First-principles data

Crystal	Case	Method	Remark	Result
organosilicate glass (SiCOH) with CH2 as a quarter of its bridges (modelled as Si32C16O48H32)	one Ar atom, at one cell's bottleneck, in a ring of 11 Si, 3 C and 8 O atoms, centred 0.89 Å from the nearest atom of the undisturbed glass, closest contact Ar to H 2.37 Å	r2SCAN on r2SCAN+rVV10 geometries	not checked against measurements; the glass is a bond-switching model	permeation barrier (highest point on the lowest-barrier path through the glass, relative to the free gas) 1.33 eV; overall diffusion barrier along the optimal minimum-energy path (MEP) through the glass, referenced to the lowest-energy site 1.41 eV
amorphous hydrogenated silicon carbide (a-SiC:H) containing 42 at.% hydrogen (Si40C44H60 model)	one HF molecule, at the bottleneck of one simulation cell, in a ring of 12 Si and 12 C, centered 1.52 Å from the nearest atom of the unperturbed glass, shortest contact H–H 1.15 Å	r2SCAN on r2SCAN+rVV10 geometries	not checked against measurements; the glass is a bond-switching model	permeation barrier (highest point on the lowest-barrier path through the glass, relative to the free gas) 0.87 eV; overall diffusion barrier along the optimal minimum-energy path (MEP) through the glass, referenced to the lowest-energy site 1.08 eV
fluorine-doped silicate glass (SiOF) with 7 at% F (Si36F8O68 supercell)	one N2 molecule, bottleneck of one cell, ring = 11 Si + 11 O, d(bottleneck center–nearest atom) = 2.09 Å in the unperturbed host, guest–host d_min = 2.66 Å for N···O	r2SCAN on r2SCAN+rVV10 geometries	not checked against measurements; the glass is a bond-switching model	permeation barrier (highest point on the lowest-barrier path through the glass, relative to the free gas) 0.78 eV; overall diffusion barrier along the optimal minimum-energy path (MEP) through the glass, referenced to the lowest-energy site 0.82 eV
SiO2 in the amorphous state	one NH3 molecule	rev-vdW-DF2 on r2SCAN+rVV10 geometries	not checked against measurements; a learned potential made the glass; in some cells a lower path may be missing	gas permeation barrier, taken as the maximum insertion energy along the easiest path through the glass with respect to the free gas (median of 5 supercells) 0.17 eV; median percolation barrier for diffusion through 5 glass cells, each measured from its deepest site 0.86 eV
H-free a-SiO_xC_y with 9 at.% C (cell composition Si42C10O64)	one N2 molecule, one amorphous cell, at its Si10C1O9 ring bottleneck, nearest atom 2.35 Å from the center in the gas-free matrix, minimum penetrant–matrix distance N–O 2.56 Å	PBE0-D3(BJ) on r2SCAN+rVV10 geometries	not checked against measurements; the glass is a bond-switching model; for the intact gas, which may also react with the glass	permeation barrier (highest point on the lowest-barrier path through the glass, relative to the free gas) 0.62 eV; overall diffusion barrier along the optimal minimum-energy path (MEP) through the glass, referenced to the lowest-energy site 0.94 eV
porous low-k organosilicate glass (SiCOH) with two methyl groups per three Si atoms (simulated as Si27C18O45H54)	one CO molecule, at the bottleneck of one simulation cell, centered 3.03 Å from the nearest atom of the unperturbed glass, shortest guest–host contact O···H 2.97 Å	r2SCAN+rVV10	not checked against measurements; the glass is a bond-switching model; the gas only turns or shifts at the saddle; the top is approximate, as no saddle converged	permeation barrier (highest point on the lowest-barrier path through the glass, relative to the free gas) -0.12 eV; overall diffusion barrier along the optimal minimum-energy path (MEP) through the glass, referenced to the lowest-energy site 0.08 eV; ZPE-corrected minus uncorrected permeation barrier 0.01 eV
Si4O5N2 in the amorphous state	one Cl2 molecule, one amorphous cell, at its Si8N4O4 ring bottleneck, nearest atom 1.91 Å from the center in the gas-free matrix, minimum penetrant–matrix distance Cl–O 2.50 Å	rev-vdW-DF2 on r2SCAN+rVV10 geometries	not checked against measurements; a learned potential made the glass; for the intact gas, which may also react with the glass	permeation barrier (highest point on the lowest-barrier path through the glass, relative to the free gas) 4.44 eV; overall diffusion barrier along the optimal minimum-energy path (MEP) through the glass, referenced to the lowest-energy site 4.45 eV
amorphous hydrogenated carbon (a-C:H) containing 36 at.% hydrogen (C96H54 model)	one Kr atom	rev-vdW-DF2 on r2SCAN+rVV10 geometries	not checked against measurements; the glass is a bond-switching model	gas permeation barrier, taken as the maximum insertion energy along the easiest path through the glass with respect to the free gas (median of 5 supercells) 2.93 eV; median percolation barrier for diffusion through 5 glass cells, each measured from its deepest site 2.79 eV
a-SiN:H with 20 at.% H (Si44N62H26 model)	one N2 molecule, permeation bottleneck of one glass cell, within a ring comprising 6 silicon and 6 nitrogen atoms, nearest atom of the undisturbed matrix 1.52 Å from the centre, shortest contact 2.03 Å, N to H	PBE0-D3(BJ) on r2SCAN+rVV10 geometries	not checked against measurements; the glass is a bond-switching model; for the intact gas, which may also react with the glass	permeation barrier (highest point on the lowest-barrier path through the glass, relative to the free gas) 3.24 eV; overall diffusion barrier along the optimal minimum-energy path (MEP) through the glass, referenced to the lowest-energy site 2.96 eV
B/P co-doped amorphous silica (3 B and 2 P per 14 Si, Si28B6P4O75 supercell)	one He atom, at the bottleneck in one glass model, encircled by 7 Si, 1 B, 3 P and 11 O atoms, centred 2.42 Å from the closest atom of the undistorted host, tightest contact 2.48 Å from guest He to host O	rev-vdW-DF2 on r2SCAN+rVV10 geometries	not checked against measurements; the glass is a bond-switching model	permeation barrier (highest point on the lowest-barrier path through the glass, relative to the free gas) 0.14 eV; overall diffusion barrier along the optimal minimum-energy path (MEP) through the glass, referenced to the lowest-energy site 0.19 eV
hydrogenated amorphous SiCN with 39 atomic percent hydrogen (simulated as Si36N22C28H54)	one N2 molecule, at the bottleneck of one simulation cell, centered 2.04 Å from the nearest atom of the unperturbed glass, shortest guest–host contact N···H 2.09 Å	rev-vdW-DF2 on r2SCAN+rVV10 geometries	not checked against measurements; the glass is a bond-switching model; the top is approximate, as no saddle converged	permeation barrier (highest point on the lowest-barrier path through the glass, relative to the free gas) 0.53 eV; overall diffusion barrier along the optimal minimum-energy path (MEP) through the glass, referenced to the lowest-energy site 0.60 eV
hydrogenated amorphous SiCN with 21 atomic percent hydrogen (simulated as Si46N32C26H28)	one H2 molecule, bottleneck of a single cell, ring of 6 Si + 4 C + 2 N, center 1.34 Å from nearest unperturbed host atom, min. contact H–H 1.66 Å	rev-vdW-DF2 on r2SCAN+rVV10 geometries	not checked against measurements; the glass is a bond-switching model; for the intact gas, which may also react with the glass	permeation barrier (highest point on the lowest-barrier path through the glass, relative to the free gas) 1.67 eV; overall diffusion barrier along the optimal minimum-energy path (MEP) through the glass, referenced to the lowest-energy site 1.87 eV
amorphous SiOCN (hydrogen content 11 at.%, cell composition Si40O40N18C10H14)	one HCl molecule	PBE0-D3(BJ) on r2SCAN+rVV10 geometries	not checked against measurements; the glass is a bond-switching model; for the intact gas, which may also react with the glass	gas permeation barrier, taken as the maximum insertion energy along the easiest path through the glass with respect to the free gas (median of 5 supercells) 0.96 eV; median percolation barrier for diffusion through 5 glass cells, each measured from its deepest site 1.53 eV
Si22C22O33H66 model of organosilicate glass (SiCOH) with a methyl-to-silicon ratio of 1	one NH3 molecule, diffusion bottleneck in a single cell, its center 1.61 Å from the closest atom of the guest-free glass, closest contact d(H···H) = 1.97 Å	rev-vdW-DF2 on r2SCAN+rVV10 geometries	not checked against measurements; the glass is a bond-switching model; one of the path's saddles is unconfirmed, so the barrier may be too low; a lower path may be missing; the top is approximate, as no saddle converged	permeation barrier (highest point on the lowest-barrier path through the glass, relative to the free gas) 0.05 eV; overall diffusion barrier along the optimal minimum-energy path (MEP) through the glass, referenced to the lowest-energy site 0.43 eV
organosilicate glass (SiCOH) with CH3/Si = 1/3 (Si30C10O55H30 model)	one NO molecule, permeation bottleneck of one glass cell, within a ring comprising 12 silicon and 12 oxygen atoms, nearest atom of the undisturbed matrix 1.24 Å from the centre, shortest contact 2.21 Å, O to H	PBE0-D3(BJ) on r2SCAN+rVV10 geometries	not checked against measurements; the glass is a bond-switching model; the search can miss sites where the gas takes an electron or reacts; the top is approximate, as no saddle converged	permeation barrier (highest point on the lowest-barrier path through the glass, relative to the free gas) 0.48 eV; overall diffusion barrier along the optimal minimum-energy path (MEP) through the glass, referenced to the lowest-energy site 0.72 eV
amorphous InGaZnO4	one H2 molecule, at one cell's bottleneck, in a ring of 2 Ga, 1 In, 2 Zn and 5 O atoms, centred 1.55 Å from the nearest atom of the undisturbed glass, closest contact H to O 1.86 Å	rev-vdW-DF2 on r2SCAN+rVV10 geometries	not checked against measurements; a learned potential made the glass; bonds of the glass change; for the intact gas, which may also react with the glass	permeation barrier (highest point on the lowest-barrier path through the glass, relative to the free gas) 1.76 eV
ZrO2 in the amorphous state	one Ar atom, bottleneck of one cell, ring = 5 Zr + 5 O, d(bottleneck center–nearest atom) = 1.75 Å in the unperturbed host, guest–host d_min = 2.45 Å for Ar···O	PBE0-D3(BJ) on r2SCAN+rVV10 geometries	not checked against measurements; a learned potential made the glass; bonds of the glass change; a lower path may be missing	permeation barrier (highest point on the lowest-barrier path through the glass, relative to the free gas) 5.31 eV; overall diffusion barrier along the optimal minimum-energy path (MEP) through the glass, referenced to the lowest-energy site 4.05 eV
amorphous H12Si108 (a-Si:H, 10 at.% H)	one CH4 molecule, guest in the ring of 11 Si forming one cell's bottleneck, centered 2.05 Å from the nearest atom of the guest-free glass, with a closest H–Si contact of 1.78 Å	PBE0-D3(BJ) on r2SCAN+rVV10 geometries	not checked against measurements; a learned potential made the glass; bonds of the glass change; a lower path may be missing	permeation barrier (highest point on the lowest-barrier path through the glass, relative to the free gas) 4.81 eV; overall diffusion barrier along the optimal minimum-energy path (MEP) through the glass, referenced to the lowest-energy site 5.06 eV
amorphous SiO2 (OH/Si = 1/6, modeled as Si36O75H6)	one Ne atom, bottleneck of one cell, ring atoms: 13 Si and 13 O, center to nearest atom of unperturbed glass: 1.86 Å, shortest contact: 2.26 Å for Ne–H	rev-vdW-DF2 on r2SCAN+rVV10 geometries	not checked against measurements; the glass is a bond-switching model; the top is approximate, as no saddle converged	permeation barrier (highest point on the lowest-barrier path through the glass, relative to the free gas) 0.48 eV; overall diffusion barrier along the optimal minimum-energy path (MEP) through the glass, referenced to the lowest-energy site 0.59 eV
amorphous sp²-bonded BN	one Ar atom, at one cell's bottleneck, centred 2.09 Å from the nearest atom of the undisturbed glass, closest contact Ar to B 2.32 Å	PBE0-D3(BJ) on r2SCAN+rVV10 geometries	not checked against measurements; the glass is a bond-switching model; bonds of the glass change; counted from a lower form of the glass; one of the path's saddles is unconfirmed, so the barrier may be too low	permeation barrier (highest point on the lowest-barrier path through the glass, relative to the free gas) 4.21 eV; overall diffusion barrier along the optimal minimum-energy path (MEP) through the glass, referenced to the lowest-energy site 4.40 eV